Relaxed structures from a DFT study of N on O's site next to N on O's site in ZrO2 (P21/c); at a 3-fold site of O

They can include metastable forms, forms that only their symmetry keeps from distorting, and reference structures, such as a clean host or a free molecule. Many lattices were held, and may come from another functional. Learned potentials proposed many of the starting structures, and made any amorphous part.

A supercell with the defect (2 N, 46 O and 24 Zr atoms, charge +2, net moment 2 μB), relaxed in r2SCAN:
72
Lattice="-6.0151 5.2249 5.2704 -6.0151 -5.2249 5.2704 3.43 0 10.5114" pbc="T T T"
O -3.45 0.928 3.4
Zr -1.785 -0.22 3.737
Zr -4.678 -2.837 4.161
Zr -4.675 2.375 4.192
O -3.01 -1.709 4.471
O -1.14 1.296 5.137
O -5.792 -1.28 5.408
O -0.728 -1.253 5.383
O -5.769 3.959 5.421
O -3.878 -3.592 6.026
O -3.9 1.681 6.034
Zr -2.242 -2.389 6.371
Zr -2.222 2.867 6.376
Zr -0.095 0.285 6.719
Zr -5.125 0.225 6.802
O -3.435 -0.914 7.134
O -6.673 -3.891 7.794
O -6.704 1.335 7.784
O -1.552 1.377 7.783
O -6.242 -1.323 8.026
O -1.051 -1.318 7.987
O -6.216 3.871 8.053
O 0.841 0.787 8.572
O -9.524 0.898 8.65
O -4.279 -4.227 8.664
O -4.308 1.013 8.696
Zr -7.815 -0.22 8.999
Zr -2.642 -0.236 8.995
Zr 2.585 -0.151 9.085
Zr -5.546 -2.802 9.424
Zr -5.623 2.376 9.439
O -3.848 -1.672 9.75
O -9.054 -1.642 9.803
N -4.129 4.036 10.192
O -7.104 1.288 10.404
O -1.953 1.254 10.399
O -1.477 -1.283 10.621
O -6.68 -1.244 10.641
O -4.85 -3.426 11.345
O 0.389 1.667 11.254
O -4.735 1.759 11.329
N -4.204 4.421 11.388
Zr -3.072 -2.398 11.628
Zr -2.901 2.624 11.658
Zr -5.935 0.212 12.046
Zr -0.771 0.15 12.041
Zr -11.119 0.215 12.125
O -4.222 -0.862 12.348
O 0.921 -0.919 12.332
O -9.495 -1.033 12.578
O -2.437 -3.923 13.031
O -7.529 1.349 13.039
O -2.344 1.266 13.069
O -2.075 3.859 13.241
O -1.911 -1.377 13.263
O -7.032 -1.319 13.254
O -5.206 0.869 13.961
Zr -8.543 -0.129 14.233
Zr -3.486 -0.242 14.27
Zr -6.354 -2.855 14.644
Zr -6.368 2.419 14.673
O -4.632 3.491 14.888
O -4.659 -1.777 14.957
O -2.82 -3.958 15.699
O -7.961 1.286 15.684
O -2.821 1.266 15.669
O -7.522 -1.333 15.842
O -5.628 1.713 16.564
Zr -3.933 -2.401 16.904
Zr -3.905 2.805 16.876
Zr -6.854 0.221 17.29
O -5.185 -0.952 17.628

A supercell with the defect (2 N, 46 O and 24 Zr atoms, charge +2, net moment 2 μB), relaxed in HSE06:
72
Lattice="-6.0151 5.2249 5.2704 -6.0151 -5.2249 5.2704 3.43 0 10.5114" pbc="T T T"
O -3.44 0.94 3.386
Zr -1.787 -0.222 3.738
Zr -4.672 -2.836 4.164
Zr -4.67 2.371 4.195
O -3.02 -1.692 4.491
O -1.127 1.297 5.133
O -5.807 -1.277 5.415
O -0.738 -1.253 5.388
O -5.781 3.962 5.428
O -3.874 -3.595 6.014
O -3.894 1.672 6.022
Zr -2.246 -2.386 6.37
Zr -2.228 2.871 6.377
Zr -0.093 0.291 6.716
Zr -5.121 0.227 6.805
O -3.443 -0.925 7.151
O -6.662 -3.892 7.789
O -6.695 1.332 7.779
O -1.539 1.381 7.777
O -6.255 -1.324 8.031
O -1.061 -1.316 7.993
O -6.225 3.87 8.058
O 0.852 0.797 8.555
O -9.514 0.912 8.638
O -4.273 -4.218 8.65
O -4.307 1.017 8.678
Zr -7.823 -0.226 9.001
Zr -2.648 -0.237 8.993
Zr 2.584 -0.148 9.093
Zr -5.542 -2.803 9.424
Zr -5.626 2.367 9.437
O -3.856 -1.658 9.767
O -9.064 -1.634 9.818
N -4.126 4.022 10.185
O -7.098 1.287 10.401
O -1.941 1.255 10.393
O -1.489 -1.285 10.63
O -6.692 -1.246 10.648
O 0.403 1.645 11.236
O -4.839 -3.441 11.324
O -4.722 1.736 11.302
N -4.218 4.397 11.376
Zr -3.077 -2.396 11.628
Zr -2.897 2.618 11.65
Zr -0.765 0.148 12.045
Zr -5.931 0.214 12.05
Zr -11.112 0.219 12.127
O -4.237 -0.883 12.371
O 0.907 -0.94 12.357
O -9.491 -1.025 12.578
O -2.422 -3.924 13.029
O -7.519 1.349 13.037
O -2.332 1.264 13.058
O -2.102 3.853 13.248
O -1.923 -1.375 13.272
O -7.043 -1.314 13.262
O -5.189 0.896 13.937
Zr -8.545 -0.123 14.23
Zr -3.49 -0.242 14.269
Zr -6.351 -2.856 14.648
Zr -6.364 2.419 14.677
O -4.647 3.514 14.916
O -4.675 -1.756 14.981
O -2.809 -3.953 15.692
O -7.948 1.285 15.679
O -2.809 1.27 15.664
O -7.529 -1.335 15.849
O -5.616 1.694 16.547
Zr -3.938 -2.399 16.904
Zr -3.907 2.807 16.875
Zr -6.848 0.225 17.293
O -5.199 -0.971 17.652

A supercell with the defect (2 N, 46 O and 24 Zr atoms, charge +2, net moment 2 μB), relaxed in PBEsol:
72
Lattice="-6.0151 5.2249 5.2704 -6.0151 -5.2249 5.2704 3.43 0 10.5114" pbc="T T T"
O -3.448 0.927 3.4
Zr -1.783 -0.226 3.735
Zr -4.678 -2.842 4.163
Zr -4.676 2.368 4.194
O -3.011 -1.708 4.475
O -1.139 1.295 5.138
O -5.795 -1.277 5.408
O -0.725 -1.253 5.379
O -5.769 3.962 5.423
O -3.879 -3.584 6.029
O -3.899 1.685 6.036
Zr -2.238 -2.383 6.368
Zr -2.219 2.875 6.375
Zr -0.096 0.287 6.718
Zr -5.127 0.232 6.802
O -3.436 -0.914 7.134
O -6.672 -3.89 7.795
O -6.704 1.333 7.782
O -1.55 1.379 7.783
O -6.245 -1.326 8.024
O -1.052 -1.32 7.986
O -6.219 3.868 8.048
O 0.846 0.788 8.568
O -4.28 -4.235 8.669
O -9.522 0.899 8.65
O -4.31 1.004 8.692
Zr -7.813 -0.227 8.998
Zr -2.64 -0.243 8.992
Zr 2.59 -0.154 9.092
Zr -5.548 -2.81 9.426
Zr -5.625 2.365 9.434
O -3.85 -1.676 9.75
O -9.055 -1.645 9.803
N -4.13 4.02 10.174
O -7.105 1.284 10.406
O -1.948 1.253 10.398
O -1.482 -1.282 10.622
O -6.681 -1.244 10.641
O -4.844 -3.433 11.34
O 0.394 1.664 11.252
O -4.733 1.756 11.321
N -4.214 4.42 11.365
Zr -3.071 -2.392 11.626
Zr -2.9 2.629 11.654
Zr -5.937 0.219 12.049
Zr -0.774 0.158 12.042
Zr -11.121 0.224 12.126
O 0.913 -0.923 12.341
O -4.228 -0.868 12.353
O -9.489 -1.02 12.569
O -2.434 -3.922 13.034
O -7.526 1.35 13.042
O -2.34 1.267 13.067
O -2.087 3.857 13.245
O -1.914 -1.378 13.264
O -7.032 -1.321 13.255
O -5.197 0.878 13.955
Zr -8.538 -0.134 14.231
Zr -3.481 -0.248 14.269
Zr -6.353 -2.864 14.646
Zr -6.368 2.413 14.678
O -4.641 3.501 14.907
O -4.664 -1.771 14.964
O -2.816 -3.956 15.702
O -7.958 1.286 15.684
O -2.818 1.267 15.668
O -7.526 -1.33 15.844
O -5.626 1.709 16.563
Zr -3.932 -2.392 16.904
Zr -3.904 2.814 16.876
Zr -6.858 0.228 17.292
O -5.192 -0.955 17.634

A supercell with the defect (2 N, 46 O and 24 Zr atoms, charge +2, net moment 2 μB), relaxed in RPBE:
72
Lattice="-6.0151 5.2249 5.2704 -6.0151 -5.2249 5.2704 3.43 0 10.5114" pbc="T T T"
O -3.455 0.921 3.41
Zr -1.785 -0.224 3.735
Zr -4.682 -2.844 4.159
Zr -4.679 2.372 4.192
O -3.004 -1.72 4.452
O -1.151 1.294 5.138
O -5.781 -1.279 5.406
O -0.72 -1.252 5.38
O -5.758 3.958 5.419
O -3.877 -3.593 6.033
O -3.903 1.684 6.044
Zr -2.239 -2.387 6.369
Zr -2.219 2.869 6.375
Zr -0.097 0.283 6.722
Zr -5.127 0.229 6.803
O -3.432 -0.909 7.123
O -6.68 -3.888 7.796
O -6.711 1.336 7.786
O -1.563 1.375 7.786
O -6.233 -1.325 8.025
O -1.04 -1.323 7.982
O -6.209 3.869 8.051
O 0.83 0.768 8.59
O -4.281 -4.233 8.676
O -9.532 0.887 8.659
O -4.307 1.012 8.715
Zr -7.813 -0.221 8.998
Zr -2.638 -0.241 8.995
Zr 2.587 -0.157 9.084
Zr -5.55 -2.807 9.425
Zr -5.62 2.377 9.442
O -3.844 -1.682 9.736
O -9.052 -1.648 9.791
N -4.126 4.038 10.189
O -7.111 1.285 10.404
O -1.967 1.254 10.402
O -1.465 -1.28 10.613
O -6.673 -1.241 10.638
O 0.377 1.685 11.269
O -4.861 -3.41 11.368
O -4.755 1.791 11.362
N -4.193 4.446 11.385
Zr -3.069 -2.394 11.627
Zr -2.905 2.635 11.662
Zr -5.936 0.215 12.044
Zr -0.777 0.157 12.039
Zr -11.121 0.217 12.126
O 0.932 -0.898 12.306
O -4.205 -0.835 12.323
O -9.498 -1.04 12.579
O -2.451 -3.921 13.032
O -7.537 1.35 13.037
O -2.355 1.272 13.076
O -7.023 -1.326 13.248
O -2.062 3.863 13.238
O -1.9 -1.379 13.257
O -5.224 0.838 13.987
Zr -8.537 -0.137 14.231
Zr -3.485 -0.245 14.271
Zr -6.355 -2.861 14.643
Zr -6.366 2.415 14.669
O -4.642 -1.803 14.93
O -4.615 3.466 14.859
O -2.829 -3.963 15.705
O -7.97 1.287 15.684
O -2.83 1.261 15.673
O -7.513 -1.329 15.836
O -5.637 1.73 16.58
Zr -3.93 -2.398 16.903
Zr -3.902 2.807 16.876
Zr -6.858 0.225 17.286
O -5.176 -0.938 17.607
